formula  case  theory  remark  result
the aqueous cleavage of the Si-N bond of Si(NH2)(OH)2-NH2 (a cluster model of silicon nitride) by HO2⁻ (keeping its O-O bond)  3 further explicit waters, etchant at 1 mol/L, associative path  ωB97M-V/C-PCM//B3LYP-D4  this method missed its lab check  Gibbs energy of the reactant complex relative to the separated reactants (25 °C) 15.6 kJ/mol; Gibbs energy of the first transition state relative to the separated reactants (Si-O forms, 25 °C) 30.4 kJ/mol; Gibbs energy of the first intermediate relative to the separated reactants (adduct, 25 °C) 14.8 kJ/mol; Gibbs energy of the second transition state relative to the separated reactants (2 H transfers, 25 °C) 31.0 kJ/mol; Gibbs energy of the second intermediate relative to the separated reactants (adduct, 25 °C) 4.6 kJ/mol; Gibbs energy of the third transition state relative to the separated reactants (Si-N breaks, 25 °C) 8.5 kJ/mol
Si-Cl bond cleavage in Si(SiH$_3$)$_3$-Cl (cluster model of halogen-etched Si) by aqueous OH⁻  6 additional explicit water molecules, 1 M etchant, direct pathway without adduct formation  ωB97M-V/C-PCM//B3LYP-D4  this method missed its lab check  Gibbs energy of the reactant complex relative to the separated reactants (25 °C) 23.7 kJ/mol; Gibbs energy of the product complex relative to the separated reactants (25 °C) -84.3 kJ/mol
aqueous cleavage of the Si-H bond of SiH-H on an edge of a ten-atom cage cut from silicon and capped with H, as on a (100) face (a cluster model of silicon) by acid hydrolysis with H3O⁺  3 additional explicit water molecules, 1 M etchant, direct pathway without adduct formation  PBE0-D3(BJ)/SMD//B3LYP-D4  this method missed its lab check; probably too high, as the hydronium must stay beside the bond  Gibbs energy of the reactant complex relative to the separated reactants (25 °C) 30.8 kJ/mol; Gibbs energy of the transition state relative to the separated reactants (Si-O forms, Si-H breaks and 2 H transfers, 25 °C) 128.9 kJ/mol; Gibbs energy of the product complex relative to the separated reactants (25 °C) -5.1 kJ/mol
HF$_2$⁻ attack on a Si(OH)$_2$F-GeH$_3$ cluster representing SiGe with Si–Ge bond rupture in aqueous medium  3 extra explicit H2O, [etchant] = 1 M, associative pathway  r²SCAN-D4/SMD//B3LYP-D4  this method missed its lab check  Gibbs energy of the reactant complex relative to the separated reactants (25 °C) 6.4 kJ/mol; Gibbs energy of the first transition state relative to the separated reactants (Si-F forms, 25 °C) 22.0 kJ/mol; Gibbs energy of the first intermediate relative to the separated reactants (adduct, 25 °C) 5.3 kJ/mol; Gibbs energy of the second transition state relative to the separated reactants (Si-Ge breaks, 25 °C) 35.3 kJ/mol; Gibbs energy of the second intermediate relative to the separated reactants (with the bond broken and a new group on the center, 25 °C) 2.0 kJ/mol; Gibbs energy of the third transition state relative to the separated reactants (3 H transfers, 25 °C) 0.5 kJ/mol
the aqueous cleavage of the Hf-O bond of Hf(OH)3-OHf(OH)3 (a cluster model of HfO2) by HF2⁻ with NH4⁺  3 further explicit waters, etchant at 1 mol/L, its parts already together, a path on which the metal first binds the new group  ωB97M-V/C-PCM//B3LYP-D4  this method missed its lab check; includes the metal's uptake of water; the metal may hold too few waters; forms with a further bridge, which can be much lower, were left out  Gibbs energy of the reactant complex relative to the separated reactants (25 °C) -126.1 kJ/mol; Gibbs energy of the first intermediate relative to the separated reactants (with the bond whole and a new group other than water on the metal, 25 °C) -222.2 kJ/mol; Gibbs energy of the second transition state relative to the separated reactants (Hf-F forms, 25 °C) -178.9 kJ/mol; Gibbs energy of the second intermediate relative to the separated reactants (with the bond whole and a new group other than water on the metal, 25 °C) -235.3 kJ/mol; Gibbs energy of the third transition state relative to the separated reactants (Hf-O breaks, 25 °C) -184.7 kJ/mol; Gibbs energy of the product complex relative to the separated reactants (25 °C) -219.8 kJ/mol
aqueous oxidation of the Si-As bond of SiF3-AsH2 (a cluster model of arsenic-doped silicon) by HO2⁻  3 extra explicit H2O, [etchant] = 1 M, multistep oxidation pathway  ωB97M-V/C-PCM//B3LYP-D4  this method missed its lab check  Gibbs energy of the reactant complex relative to the separated reactants (25 °C) 32.9 kJ/mol; Gibbs energy of the intermediate relative to the separated reactants (adduct, 25 °C) -63.0 kJ/mol; Gibbs energy of the second transition state relative to the separated reactants (As-O forms, Si-As breaks, O-O breaks and H transfer, 25 °C) -17.2 kJ/mol; Gibbs energy of the product complex relative to the separated reactants (25 °C) -457.6 kJ/mol
the aqueous cleavage of the Al-N bond of Al(OH)F(H2O)-NHAl(OH)2(H2O) (a cluster model of AlN) by HF with H3O⁺  3 further explicit waters, etchant at 1 mol/L, its parts already together, a path on which the metal first binds the new group  ωB97M-V/SMD//B3LYP-D4  this method missed its lab check; includes the metal's uptake of water; the metal may hold too few waters; forms with a further bridge, which can be much lower, were left out  Gibbs energy of the reactant complex relative to the separated reactants (25 °C) -64.4 kJ/mol; Gibbs energy of the first transition state relative to the separated reactants (Al-F forms, 25 °C) -57.7 kJ/mol; Gibbs energy of the intermediate relative to the separated reactants (with the bond whole and a new group other than water on the metal, 25 °C) -88.6 kJ/mol; Gibbs energy of the second transition state relative to the separated reactants (Al-N breaks, 25 °C) -35.4 kJ/mol; Gibbs energy of the product complex relative to the separated reactants (25 °C) -155.2 kJ/mol
reaction in which H$_2$O$_2$ oxidizes the Si-Si bond of the silicon model cluster Si(SiH$_3$)F$_2$-SiH$_3$ in water  6 extra explicit H2O, [etchant] = 1 M, multistep oxidation pathway  PBE0-D3(BJ)/SMD//B3LYP-D4  this method missed its lab check  Gibbs energy of the reactant complex relative to the separated reactants (25 °C) 28.7 kJ/mol; Gibbs energy of the intermediate relative to the separated reactants (adduct, 25 °C) 29.1 kJ/mol; Gibbs energy of the second transition state relative to the separated reactants (Si-O forms, Si-Si breaks, O-O breaks and 2 H transfers, 25 °C) 49.7 kJ/mol; Gibbs energy of the product complex relative to the separated reactants (25 °C) -498.2 kJ/mol
the aqueous cleavage of the Si-O bond of Si(OSiH3)(OH)2-OSiH3 (a cluster model of SiO2) by HF2⁻  4 further explicit waters, etchant at 1 mol/L, associative path  PBE0-D3(BJ)/SMD//B3LYP-D4  this method missed its lab check  Gibbs energy of the reactant complex relative to the separated reactants (25 °C) 5.6 kJ/mol; Gibbs energy of the first transition state relative to the separated reactants (Si-F forms and H transfer, 25 °C) 47.3 kJ/mol; Gibbs energy of the first intermediate relative to the separated reactants (adduct, 25 °C) 33.1 kJ/mol; Gibbs energy of the second transition state relative to the separated reactants (H transfer, 25 °C) 38.7 kJ/mol; Gibbs energy of the second intermediate relative to the separated reactants (adduct, 25 °C) 37.7 kJ/mol; Gibbs energy of the third transition state relative to the separated reactants (Si-O breaks, 25 °C) 42.9 kJ/mol
the aqueous cleavage of the Si-Si bond of Si(OH)3-Si(SiH3)3 (a cluster model of silicon) by OH⁻  3 further explicit waters, etchant at 1 mol/L, associative path  ωB97M-V/SMD//B3LYP-D4  this method missed its lab check  Gibbs energy of the reactant complex relative to the separated reactants (25 °C) -18.4 kJ/mol; Gibbs energy of the first transition state relative to the separated reactants (Si-O forms and H transfer, 25 °C) 35.8 kJ/mol; Gibbs energy of the first intermediate relative to the separated reactants (adduct, 25 °C) 2.9 kJ/mol; Gibbs energy of the second intermediate relative to the separated reactants (with the bond broken and a new group on the center, 25 °C) -59.1 kJ/mol; Gibbs energy of the third transition state relative to the separated reactants (H transfer, 25 °C) -33.9 kJ/mol; Gibbs energy of the product complex relative to the separated reactants (25 °C) -104.2 kJ/mol
the aqueous cleavage of the Si-O bond of Si(OH)3-OB(OH)2 (a cluster model of borosilicate glass) by F⁻ with NH4⁺  3 further explicit waters, etchant at 1 mol/L, its parts already together, associative path  PBE0-D3(BJ)/SMD//B3LYP-D4  this method missed its lab check  Gibbs energy of the reactant complex relative to the separated reactants (25 °C) 0.7 kJ/mol; Gibbs energy of the first transition state relative to the separated reactants (Si-F forms, 25 °C) 42.1 kJ/mol; Gibbs energy of the intermediate relative to the separated reactants (adduct, 25 °C) 12.9 kJ/mol; Gibbs energy of the second transition state relative to the separated reactants (Si-O breaks, 25 °C) 50.7 kJ/mol; Gibbs energy of the product complex relative to the separated reactants (25 °C) 15.3 kJ/mol
oxidation of the silicon model compound Si(SiH$_3$)(OH)$_2$–H at the Si–H bond with ClO⁻ in water  3 extra explicit H2O, [etchant] = 1 M, multistep oxidation pathway  r²SCAN-D4/SMD//B3LYP-D4  this method missed its lab check  Gibbs energy of the reactant complex relative to the separated reactants (25 °C) 0.7 kJ/mol; Gibbs energy of the first transition state relative to the separated reactants (Si-O forms, 25 °C) 26.8 kJ/mol; Gibbs energy of the intermediate relative to the separated reactants (adduct, 25 °C) 21.5 kJ/mol; Gibbs energy of the second transition state relative to the separated reactants (H-O forms, Si-H breaks and O-Cl breaks, 25 °C) 26.5 kJ/mol; Gibbs energy of the product complex relative to the separated reactants (25 °C) -424.2 kJ/mol
HF$_2$⁻-induced splitting of the Si–N bond of the water-solvated silicon nitride cluster Si(NH$_2$)$_2$(OH)-NHSiH$_3$  6 extra explicit H2O, [etchant] = 1 M, associative pathway  r²SCAN-D4/SMD//B3LYP-D4  this method missed its lab check  Gibbs energy of the reactant complex relative to the separated reactants (25 °C) -0.2 kJ/mol; Gibbs energy of the first transition state relative to the separated reactants (Si-F forms, 25 °C) 16.4 kJ/mol; Gibbs energy of the first intermediate relative to the separated reactants (adduct, 25 °C) -37.6 kJ/mol; Gibbs energy of the second transition state relative to the separated reactants (3 H transfers, 25 °C) 13.9 kJ/mol; Gibbs energy of the second intermediate relative to the separated reactants (adduct, 25 °C) 7.1 kJ/mol; Gibbs energy of the third transition state relative to the separated reactants (Si-N breaks, 25 °C) 12.5 kJ/mol
Si–Ge bond cleavage in SiH(OH)$_2$-GeH$_3$ (SiGe cluster model) by HF$_2$⁻ and NH$_4$⁺ in aqueous solution  3 additional explicit water molecules, 1 M preassociated etchant, associative pathway  PBE0-D3(BJ)/SMD//B3LYP-D4  this method missed its lab check  Gibbs energy of the reactant complex relative to the separated reactants (25 °C) 12.9 kJ/mol; Gibbs energy of the first transition state relative to the separated reactants (Si-F forms, 25 °C) 51.8 kJ/mol; Gibbs energy of the first intermediate relative to the separated reactants (adduct, 25 °C) 32.5 kJ/mol; Gibbs energy of the second transition state relative to the separated reactants (Si-Ge breaks, 25 °C) 47.4 kJ/mol; Gibbs energy of the second intermediate relative to the separated reactants (with the bond broken and a new group on the center, 25 °C) 19.1 kJ/mol; Gibbs energy of the product complex relative to the separated reactants (25 °C) -85.6 kJ/mol
aqueous cleavage of the Si-Si bond of SiH$_3$-SiH$_3$ (a cluster model of silicon) by water  extra explicit H2O: 6, medium: pure water, mechanism: associative  LC-ωPBE-D3(BJ)/SMD//B3LYP-D4  this method missed its lab check  Gibbs energy of the reactant complex relative to the separated reactants (25 °C) 21.3 kJ/mol; Gibbs energy of the first transition state relative to the separated reactants (Si-O forms and 2 H transfers, 25 °C) 108.1 kJ/mol; Gibbs energy of the first intermediate relative to the separated reactants (adduct, 25 °C) 103.3 kJ/mol; Gibbs energy of the second transition state relative to the separated reactants (Si-Si breaks, 25 °C) 130.4 kJ/mol; Gibbs energy of the second intermediate relative to the separated reactants (with the bond broken and a new group on the center, 25 °C) 115.4 kJ/mol; Gibbs energy of the third transition state relative to the separated reactants (H transfer, 25 °C) 113.5 kJ/mol
HF-induced Si–H bond breaking in the silicon model cluster Si(SiH$_3$)$_3$–H in water  4 extra explicit H2O, [etchant] = 1 M, associative pathway  ωB97M-V/C-PCM//B3LYP-D4  this method missed its lab check  Gibbs energy of the reactant complex relative to the separated reactants (25 °C) 35.6 kJ/mol; Gibbs energy of the intermediate relative to the separated reactants (adduct, 25 °C) 99.2 kJ/mol; Gibbs energy of the second transition state relative to the separated reactants (Si-H breaks and H transfer, 25 °C) 103.3 kJ/mol; Gibbs energy of the product complex relative to the separated reactants (25 °C) -19.3 kJ/mol
aqueous MoO$_2$(OH)-OMoO$_2$OH + HCl reaction (Mo–O cleavage, MoO$_3$ cluster model)  3 additional explicit water molecules, 1 M preassociated etchant, incoming ligand binds to the metal first  LC-ωPBE-D3(BJ)/SMD//B3LYP-D4  this method missed its lab check; includes the metal's uptake of water; the metal may hold too few waters; forms with a further bridge, which can be much lower, were left out  Gibbs energy of the reactant complex relative to the separated reactants (25 °C) -9.2 kJ/mol; Gibbs energy of the first transition state relative to the separated reactants (Mo-Cl forms, 25 °C) 9.4 kJ/mol; Gibbs energy of the intermediate relative to the separated reactants (with the bond whole and a new group other than water on the metal, 25 °C) -16.5 kJ/mol; Gibbs energy of the second transition state relative to the separated reactants (Mo-O breaks and H transfer, 25 °C) 27.5 kJ/mol; Gibbs energy of the product complex relative to the separated reactants (25 °C) 8.4 kJ/mol
Si-N bond breaking by 2 HF (aqueous, Si3N4 cluster model Si(OH)F$_2$-NHSiH$_3$)  3 additional explicit water molecules, 1 M preassociated etchant, associative pathway  r²SCAN-D4/SMD//B3LYP-D4  this method missed its lab check  Gibbs energy of the reactant complex relative to the separated reactants (25 °C) 22.2 kJ/mol; Gibbs energy of the first transition state relative to the separated reactants (Si-F forms and H transfer, 25 °C) 34.0 kJ/mol; Gibbs energy of the first intermediate relative to the separated reactants (adduct, 25 °C) 5.4 kJ/mol; Gibbs energy of the second transition state relative to the separated reactants (H transfer, 25 °C) 1.9 kJ/mol; Gibbs energy of the second intermediate relative to the separated reactants (adduct, 25 °C) -14.9 kJ/mol; Gibbs energy of the product complex relative to the separated reactants (25 °C) -68.2 kJ/mol
hydrolytic Si–O bond scission of Si(OH)$_3$-OH by H$_3$O⁺ in aqueous acid  2 extra explicit H2O, [etchant] = 1 M, associative pathway  DLPNO-CCSD(T)/CBS//B3LYP-D4 plus ωB97M-V/SMD solvation  this method missed its lab check; probably too high, as the hydronium must stay beside the bond  Gibbs energy of the reactant complex relative to the separated reactants (25 °C) 29.7 kJ/mol; Gibbs energy of the first transition state relative to the separated reactants (Si-O forms, 25 °C) 56.4 kJ/mol; Gibbs energy of the intermediate relative to the separated reactants (adduct, 25 °C) 52.2 kJ/mol; Gibbs energy of the second transition state relative to the separated reactants (Si-O breaks and H transfer, 25 °C) 60.8 kJ/mol; Gibbs energy of the product complex relative to the separated reactants (25 °C) 29.7 kJ/mol
the aqueous cleavage of the Si-O bond of Si(OH)3-OSO2OH (a cluster model of SiO2 in sulfuric acid) by OH⁻ with N(CH3)4⁺  3 further explicit waters, etchant at 1 mol/L, its parts already together, associative path  r²SCAN-D4/SMD//B3LYP-D4  this method missed its lab check  Gibbs energy of the reactant complex relative to the separated reactants (25 °C) -139.9 kJ/mol; Gibbs energy of the first transition state relative to the separated reactants (Si-O forms, 25 °C) -95.9 kJ/mol; Gibbs energy of the intermediate relative to the separated reactants (adduct, 25 °C) -110.4 kJ/mol; Gibbs energy of the product complex relative to the separated reactants (25 °C) -150.9 kJ/mol
water-induced Si–Si bond scission in the Si(SiH$_3$)F$_2$-SiH$_3$ cluster model of silicon in aqueous solution  no further explicit waters, etchant at 1 mol/L, direct path with no adduct  LC-ωPBE-D3(BJ)/SMD//B3LYP-D4  this method missed its lab check  Gibbs energy of the reactant complex relative to the separated reactants (25 °C) 13.6 kJ/mol; Gibbs energy of the transition state relative to the separated reactants (Si-O forms, Si-Si breaks and H transfer, 25 °C) 152.8 kJ/mol; Gibbs energy of the product complex relative to the separated reactants (25 °C) -93.7 kJ/mol
aqueous oxidation of the Si-Sb bond of SiH2(OH)-SbH2 (a cluster model of antimony-doped silicon) by H2O2 with NH3  multi-step oxidation pathway, 3 extra explicit waters, 1 mol L⁻¹ pre-associated etchant  r²SCAN-D4/SMD//B3LYP-D4  this method missed its lab check  Gibbs energy of the reactant complex relative to the separated reactants (25 °C) 12.8 kJ/mol; Gibbs energy of the first transition state relative to the separated reactants (Si-O forms, 25 °C) 42.1 kJ/mol; Gibbs energy of the first intermediate relative to the separated reactants (adduct, 25 °C) 24.4 kJ/mol; Gibbs energy of the second intermediate relative to the separated reactants (with the bond broken and a new group on the center, 25 °C) 17.0 kJ/mol; Gibbs energy of the third transition state relative to the separated reactants (Sb-O forms, O-O breaks and H transfer, 25 °C) 27.9 kJ/mol; Gibbs energy of the product complex relative to the separated reactants (25 °C) -408.1 kJ/mol
neutral aqueous hydrolysis of In(OH)$_2$(H$_2$O)–AsH$_2$ (a cluster mimicking InAs) at the In–As bond  neat H₂O, hydrolytic route, 3 added explicit H₂O  ωB97M-V/C-PCM//B3LYP-D4  this method missed its lab check; includes the metal's uptake of water; the metal may hold too few waters  Gibbs energy of the reactant complex relative to the separated reactants (25 °C) -23.4 kJ/mol; Gibbs energy of the second transition state relative to the separated reactants (In-As breaks, 25 °C) 37.4 kJ/mol; Gibbs energy of the product complex relative to the separated reactants (25 °C) 39.2 kJ/mol
H$_2$F$_3$⁻ attack on a Si(OSiH$_3$)(OH)$_2$-OH cluster representing SiO$_2$ with Si–O bond rupture in aqueous medium  3 extra explicit H2O, [etchant] = 1 M, associative pathway  r²SCAN-D4/SMD//B3LYP-D4  this method missed its lab check  Gibbs energy of the reactant complex relative to the separated reactants (25 °C) -4.2 kJ/mol; Gibbs energy of the first transition state relative to the separated reactants (Si-F forms and H transfer, 25 °C) 44.8 kJ/mol; Gibbs energy of the first intermediate relative to the separated reactants (adduct, 25 °C) 16.4 kJ/mol; Gibbs energy of the second intermediate relative to the separated reactants (adduct, 25 °C) 13.2 kJ/mol; Gibbs energy of the second transition state relative to the separated reactants (Si-O breaks, 25 °C) 16.6 kJ/mol; Gibbs energy of the product complex relative to the separated reactants (25 °C) -9.8 kJ/mol
aqueous cleavage of the Si-P bond of SiF3-PH2 (a cluster model of phosphorus-doped silicon) by HF  3 extra explicit H2O, [etchant] = 1 M, associative pathway  ωB97M-V/SMD//B3LYP-D4  this method missed its lab check  Gibbs energy of the reactant complex relative to the separated reactants (25 °C) 34.3 kJ/mol; Gibbs energy of the first transition state relative to the separated reactants (Si-F forms and 2 H transfers, 25 °C) 35.5 kJ/mol; Gibbs energy of the first intermediate relative to the separated reactants (adduct, 25 °C) 6.8 kJ/mol; Gibbs energy of the second transition state relative to the separated reactants (2 H transfers, 25 °C) 38.3 kJ/mol; Gibbs energy of the second intermediate relative to the separated reactants (adduct, 25 °C) -20.7 kJ/mol; Gibbs energy of the third transition state relative to the separated reactants (Si-O forms, 25 °C) -11.6 kJ/mol
combined attack of HF and H$_3$O⁺ on a GeH(SiH$_3$)$_2$-SiH$_3$ cluster representing SiGe with Ge–Si bond rupture in aqueous medium  3 extra explicit water molecules, etchant 1 M with components pre-complexed, dissociative route  ωB97M-V/SMD//B3LYP-D4  this method missed its lab check  Gibbs energy of the reactant complex relative to the separated reactants (25 °C) 33.2 kJ/mol; Gibbs energy of the first transition state relative to the separated reactants (Ge-Si breaks and 2 H transfers, 25 °C) 188.2 kJ/mol; Gibbs energy of the intermediate relative to the separated reactants (with the bond broken and nothing in its place, 25 °C) 134.7 kJ/mol; Gibbs energy of the second transition state relative to the separated reactants (Ge-F forms, 25 °C) 142.1 kJ/mol; Gibbs energy of the product complex relative to the separated reactants (25 °C) 23.6 kJ/mol
neutral aqueous hydrolysis of Zn(OH)(H$_2$O)$_2$–SeH (a cluster mimicking ZnSe) at the Zn–Se bond  neat H₂O, hydrolytic route, 3 added explicit H₂O  ωB97M-V/SMD//B3LYP-D4  this method missed its lab check; includes the metal's uptake of water; the metal may hold too few waters  Gibbs energy of the reactant complex relative to the separated reactants (25 °C) -7.9 kJ/mol; Gibbs energy of the transition state relative to the separated reactants (Zn-Se breaks, 25 °C) 42.5 kJ/mol; Gibbs energy of the product complex relative to the separated reactants (25 °C) 34.2 kJ/mol
Si-N bond scission by aqueous H$_3$PO$_4$ in SiF$_3$-NHSiH$_3$ (a model cluster for Si3N4)  2 extra explicit H2O, [etchant] = 1 M, associative pathway  ωB97M-V/C-PCM//B3LYP-D4  this method missed its lab check  Gibbs energy of the reactant complex relative to the separated reactants (25 °C) 30.5 kJ/mol; Gibbs energy of the first intermediate relative to the separated reactants (adduct, 25 °C) 8.1 kJ/mol; Gibbs energy of the second transition state relative to the separated reactants (H transfer, 25 °C) 27.3 kJ/mol; Gibbs energy of the second intermediate relative to the separated reactants (adduct, 25 °C) -6.0 kJ/mol; Gibbs energy of the product complex relative to the separated reactants (25 °C) -48.8 kJ/mol
combined attack of HF and H$_3$O⁺ on a GeCl(OH)$_2$-OGeH$_3$ cluster representing GeO$_2$ with Ge–O bond rupture in aqueous medium  3 additional explicit water molecules, 1 M preassociated etchant, associative pathway  r²SCAN-D4/SMD//B3LYP-D4  this method missed its lab check  Gibbs energy of the reactant complex relative to the separated reactants (25 °C) 17.2 kJ/mol
aqueous Si(OH)$_3$-OSiH$_3$ + H$_3$PO$_4$ reaction (Si–O cleavage, SiO$_2$ cluster model)  4 extra explicit H2O, [etchant] = 1 M, associative pathway  LC-ωPBE-D3(BJ)/SMD//B3LYP-D4  this method missed its lab check  Gibbs energy of the reactant complex relative to the separated reactants (25 °C) 22.6 kJ/mol; Gibbs energy of the intermediate relative to the separated reactants (adduct, 25 °C) 49.9 kJ/mol; Gibbs energy of the second transition state relative to the separated reactants (Si-O breaks and H transfer, 25 °C) 64.7 kJ/mol; Gibbs energy of the product complex relative to the separated reactants (25 °C) 25.4 kJ/mol
Si–P rupture in SiF$_3$–PH$_2$ by HF$_2$⁻ in aqueous medium (cluster model, Si:P)  3 extra explicit H2O, [etchant] = 1 M, associative pathway  DLPNO-CCSD(T)/CBS//B3LYP-D4 plus ωB97M-V/SMD solvation  this method missed its lab check  Gibbs energy of the reactant complex relative to the separated reactants (25 °C) 36.7 kJ/mol; Gibbs energy of the first intermediate relative to the separated reactants (adduct, 25 °C) -13.6 kJ/mol; Gibbs energy of the second transition state relative to the separated reactants (Si-F forms and H transfer, 25 °C) 13.7 kJ/mol; Gibbs energy of the second intermediate relative to the separated reactants (adduct, 25 °C) -1.8 kJ/mol; Gibbs energy of the third transition state relative to the separated reactants (2 H transfers, 25 °C) 6.5 kJ/mol; Gibbs energy of the third intermediate relative to the separated reactants (adduct, 25 °C) -95.4 kJ/mol
aqueous cleavage of the Si-O bond of Si(OH)3-OAs(OH)2 (a cluster model of arsenic-doped oxide) by HO2⁻ (keeping its O-O bond)  3 extra explicit H2O, [etchant] = 1 M, associative pathway  LC-ωPBE-D3(BJ)/SMD//B3LYP-D4  this method missed its lab check  Gibbs energy of the reactant complex relative to the separated reactants (25 °C) -11.8 kJ/mol; Gibbs energy of the first transition state relative to the separated reactants (Si-O forms, 25 °C) 28.9 kJ/mol; Gibbs energy of the intermediate relative to the separated reactants (adduct, 25 °C) 12.0 kJ/mol; Gibbs energy of the second transition state relative to the separated reactants (Si-O breaks, 25 °C) 31.8 kJ/mol; Gibbs energy of the product complex relative to the separated reactants (25 °C) -6.4 kJ/mol